Simulation summary

[DFT (r2SCAN)] Na2O (I4_1/amd): strong-absorption edge at α = 10 × 10⁴ cm⁻¹ = 2.112 eV, optical reflectance for 589 nm light = 12.31 %, index of refraction at 589 nm = 1.932, extinction coefficient k at 589 nm = 0.466, index of refraction at 193 nm = 1.225, extinction coefficient k at 193 nm = 0.511